DFT results

When a (011)-oriented Pb2InTe2Br surface in Immm is calculated with r2SCAN+rVV10, the E_surf is 0.3 J/m^2.
When ZrAl2Ge in Pmma is calculated with r²SCAN, the volume is 18 Å³/atom.